Computed values

At the PBEsol level, alpha-ThSi2-type LaSi2 (100) (4.3 Å film) shows a ⟨d_NN⟩ of 2.555 Å, a slab thickness d between the centres of the outermost atoms of 2.676 Å and a shortest interatomic distance of 2.360 Å. At the PBE+D3(BJ) level, HfSnS2Se2 [P2/m] shows a lowest optical phonon frequency at Γ (imaginary shown as negative) of 41.58 cm⁻¹. At the PBE level, Au replacing Ag (AuAg) in tetragonal MgAg [P4/mmm] (under +1.5% of biaxial strain in the (001) plane, 1 in 16) shows a substitution energy of -0.77 eV. According to WC, a neutral O vacancy defect (VO) (3-fold site) in monoclinic Ba2LaNbO6 [C2/m] (30-atom cell) (remark: doubtful: the moment doesn't fit the electron count, so bands are partly filled on this k-mesh) has a total spin magnetic moment of the cell of 0.548 μB and a largest on-site spin moment of 0.131 μB. According to MACE-MPA-0 (machine-learned potential), tetragonal IrO2 (100) [P42/mnm] (9.0 Å film) has a surface energy σ of 1.73 J/m^2. At the PW91 level, monoclinic Ni2Cu3 (001) [C2/m] (15.9 Å film) (remark: doubtful: it includes the strain energy of another functional's geometry) shows a surface energy σ of 2.47 J/m^2. At the PBE level, cubic GeNiSi (110) [F-43m] (5.9 Å film) shows a WF of 4.63 eV. According to PBE+D3(BJ), a sheet of Hg2PI [R3m] (2 layers) has a cleavage energy E_cl of 0.30 J/m^2.